Calculated properties

1. CsHgBrI2 in P21/m: r2SCAN atomic volume 47 Å³/atom
2. SrIn6Ga2 in P4/mmm, neutral interstitial C atom (C_i), supercell of 36 atoms: r²SCAN+D3(BJ) DOS within ~0.4 eV of E_F 0.394 states/eV per atom
3. Cs2CaCd2S4 in C2/m: PET-OMAD-S (machine-learned potential) (remark: without LO-TO splitting) top zone-centre optical mode 291 cm^-1
4. Pt3TaTeSe7, neutral Ta-on-Pt antisite (Ta_Pt) (next to 6 Se) in a sheet, supercell of 36 atoms: HSE06 DOS within ~0.4 eV of E_F 0.034 states/eV per atom
5. CdGaSbSe in R3m, (11-20) surface plane, 15.1 Å thick: PBEsol VBM depth below vacuum 5.0 eV
6. Ga3BP4 in P-4m2, Hg at the Ga position (Hg_Ga) (site 2 of 2), on 1 of 12 sublattice sites: PBEsol+D3(BJ) (remark: doubtful) total spin magnetic moment of the cell 0.000 μB, highest spin moment of any atom 0.000 μB
7. Hf6ZrTi2 in P6/mmm, (10-10) surface plane, 16.8 Å thick: PBEsol work function Φ 3.5 eV
8. Ni6AgS8 in R-3, Se at the S position (Se_S) (next to 1 Ag and 3 Ni), on 1 of 16 sublattice sites: PET-MAD-S 1.6 (machine-learned potential) substitutional energy 0.3 eV